Computed values

AlGeP in P3m1, no. 156 was studied in HSE06+SOC, where its Seebeck coefficient α at 600 K without doping equals -76 μV/K. EuHgSnS4 in Ama2, no. 40 was studied in r2SCAN+U, where its Curie–Weiss temperature equals -3.1 K. Ti12IrIn3 in P4/mmm, no. 123 was studied in r²SCAN, where its Curie–Weiss temperature equals 455 K. SrMg9Pt2 in I4_1/amd, no. 141 was studied in r²SCAN, where its Vzz at the Pt nucleus equals -5.98 ×10²¹ V/m² and its Pt quadrupolar asymmetry parameter ηQ equals 0.88. Sc10Ga3As3 in P-62m was studied in r²SCAN, where its Curie–Weiss temperature equals 33 K. A Li substitutional on Hg (Li_{Hg}) in beta-HgS in F-43m, no. 216 was studied in HSE06 (remark: further charges may be stable), where its (+1/-1) CTL above the VBM equals 0.12 eV and its (+1/-1) CTL below the CBM equals 0.27 eV. Within r²SCAN, the 197Au Mössbauer spectrum of Sc6AuAl5 in Cmmm, no. 65 is found to have a ΔEQ(Au) of -0.22 mm/s, a Vzz at the Au nucleus of -2.05 ×10²¹ V/m² and an Au quadrupolar asymmetry parameter ηQ of 0.44. Within r2SCAN+SOC, ReC2O2I2 in R-3, no. 148 is found to have a MCA constant of 0.065 MJ/m³ and a MAE of 0.20 meV per magnetic atom. Within LAK, rock-salt NaBr in Fm-3m is found to have a bulk modulus B0 of 25 GPa. In the lab, it shows a bulk modulus of 19.9 GPa (NaCl structure, 298 K, adiabatic). LiYPtGe2 in I-4m2 was studied in r²SCAN, where its Vzz at the Pt nucleus equals -4.83 ×10²¹ V/m² and its Pt quadrupolar asymmetry parameter ηQ equals 0.00. the orthorhombic TlI(001)/cubic LaP(100) interface was studied in r2SCAN+rVV10 with HSE06 band edges (remark: this method missed its lab check), where its CBO (film relative to the substrate) equals 0.93 eV. Within r²SCAN, the 197Au Mössbauer spectrum of Na2PdAuIn4 in Amm2 is found to have a ΔEQ(Au) of 2.13 mm/s, a Vzz at the Au nucleus of 20.0 ×10²¹ V/m² and an Au quadrupolar asymmetry parameter ηQ of 0.14.